First-principles data

rev-vdW-DF2 gives the deposition of Mo5Si3(s) from 5 Mo(CO)6(g), 3 SiCl4(g) and 6 H2(g) with release of 30 CO(g) and 12 HCl(g) (remark: this method missed its lab check, putting depositions too far uphill) an electronic reaction energy of 31.20 eV, a reaction free energy with each gas at 1 bar (200 °C) of 10.06 eV, a reaction free energy with each gas at 1 bar (300 °C) of 5.99 eV and a reaction free energy with each gas at 1 bar (400 °C) of 1.99 eV.
RPBE//rev-vdW-DF2 predicts that the reaction Ir(C2H4)2Cp(g) + 9/4 H2O(g) → Ir(s) + 7/8 CpH(g) + 7/4 C2H4(g) + 9/8 CO2(g) + 21/8 H2(g) (remark: this method missed its lab check, putting depositions too far uphill) has an electronic reaction energy of 0.52 eV, a reaction free energy with each gas at 1 bar (200 °C) of -2.03 eV, a reaction free energy with each gas at 1 bar (300 °C) of -2.44 eV and a reaction free energy with each gas at 1 bar (400 °C) of -2.86 eV.
optB88-vdW//rev-vdW-DF2 predicts that the reaction Ti(CH3)Cl3(g) + 2 SiHCl3(g) + 4 H2(g) → TiSi2(s) + CH4(g) + 9 HCl(g) (remark: this method missed its lab check, putting depositions too far uphill) has an electronic reaction energy of 6.47 eV, a reaction free energy with each gas at 1 bar (200 °C) of 4.70 eV, a reaction free energy with each gas at 1 bar (300 °C) of 4.32 eV and a reaction free energy with each gas at 1 bar (400 °C) of 3.94 eV.
rev-vdW-DF2 predicts that the reaction Hf(N(CH3)2)4(g) + 1/2 Si2H6(g) → HfSi(s) + 4 CH3NCH2(g) + 7/2 H2(g) (remark: this method missed its lab check, putting depositions too far uphill) has an electronic reaction energy of 4.81 eV, a reaction free energy with each gas at 1 bar (200 °C) of 0.33 eV, a reaction free energy with each gas at 1 bar (300 °C) of -0.46 eV and a reaction free energy with each gas at 1 bar (400 °C) of -1.25 eV.
optB88-vdW//rev-vdW-DF2 predicts that the reaction 1/2 [ScCl3]2(g) + SiCl4(g) + 7/2 H2(g) → ScSi(s) + 7 HCl(g) (remark: this method missed its lab check, putting depositions too far uphill) has an electronic reaction energy of 6.98 eV, a reaction free energy with each gas at 1 bar (200 °C) of 5.58 eV, a reaction free energy with each gas at 1 bar (300 °C) of 5.29 eV and a reaction free energy with each gas at 1 bar (400 °C) of 5.01 eV.
rev-vdW-DF2 gives the reaction 0.7234 W(s) + H2O2(g) → 0.04255 W17O47(s) + H2(g) (remark: not checked against measurements) an electronic reaction energy of -4.78 eV, a reaction free energy with each gas at 1 bar (200 °C) of -4.67 eV, a reaction free energy with each gas at 1 bar (300 °C) of -4.61 eV and a reaction free energy with each gas at 1 bar (400 °C) of -4.55 eV.
optB88-vdW//rev-vdW-DF2 predicts that the reaction Rh(hfac)(CO)2(g) + 1/4 CH3OH(g) → Rh(s) + Hhfac(g) + 9/4 CO(g) (Hhfac: hexafluoroacetylacetone (enol), hfac: hexafluoroacetylacetonate) (remark: this method missed its lab check, putting depositions too far uphill) has an electronic reaction energy of 1.60 eV, a reaction free energy with each gas at 1 bar (200 °C) of 0.03 eV, a reaction free energy with each gas at 1 bar (300 °C) of -0.27 eV and a reaction free energy with each gas at 1 bar (400 °C) of -0.56 eV.
RPBE//rev-vdW-DF2 gives the reaction Zr(N(CH3)2)4(g) + 7 AlH3(N(CH3)3)(g) → ZrAl3(s) + 4 AlH2(N(CH3)2)(g) + 7 N(CH3)3(g) + 13/2 H2(g) (remark: this method missed its lab check, putting depositions too far uphill) an electronic reaction energy of 0.08 eV, a reaction free energy with each gas at 1 bar (200 °C) of -6.06 eV, a reaction free energy with each gas at 1 bar (300 °C) of -7.22 eV and a reaction free energy with each gas at 1 bar (400 °C) of -8.40 eV.
r2SCAN+rVV10//rev-vdW-DF2 predicts that the reaction W(C6H6)2(g) + 6 O2(g) → W(s) + C6H6(g) + 6 CO2(g) + 3 H2(g) (remark: this method missed its lab check, putting depositions too far uphill) has an electronic reaction energy of -25.71 eV, a reaction free energy with each gas at 1 bar (200 °C) of -27.74 eV, a reaction free energy with each gas at 1 bar (300 °C) of -28.10 eV and a reaction free energy with each gas at 1 bar (400 °C) of -28.47 eV.
optB88-vdW//rev-vdW-DF2 predicts that the reaction 5 Ni(CH2CHCH2)Cp(g) + 13 Al(C2H5)3(g) → Ni5Al3(s) + 5 Al(C2H5)2Cp(g) + 5 Al(CH2CHCH2)(C2H5)2(g) + 19 C2H4(g) + 19/2 H2(g) (remark: this method missed its lab check, putting depositions too far uphill) has an electronic reaction energy of 7.60 eV, a reaction free energy with each gas at 1 bar (200 °C) of -7.13 eV, a reaction free energy with each gas at 1 bar (300 °C) of -9.71 eV and a reaction free energy with each gas at 1 bar (400 °C) of -12.25 eV.
rev-vdW-DF2 gives the reaction Ti(C6H6)2(g) + SiH3N(CH3)2(g) → TiSi(s) + 2 C6H6(g) + CH3NCH2(g) + 2 H2(g) (remark: this method missed its lab check, putting depositions too far uphill) an electronic reaction energy of -0.15 eV, a reaction free energy with each gas at 1 bar (200 °C) of -2.14 eV, a reaction free energy with each gas at 1 bar (300 °C) of -2.51 eV and a reaction free energy with each gas at 1 bar (400 °C) of -2.88 eV.
RPBE//rev-vdW-DF2 gives the reaction Ni(CH2CHCH2)2(g) → Ni(s) + 2 C2H2(g) + 2 CH3(g) (remark: this method missed its lab check, putting depositions too far uphill) an electronic reaction energy of 6.06 eV, a reaction free energy with each gas at 1 bar (200 °C) of 3.35 eV, a reaction free energy with each gas at 1 bar (300 °C) of 2.86 eV and a reaction free energy with each gas at 1 bar (400 °C) of 2.38 eV.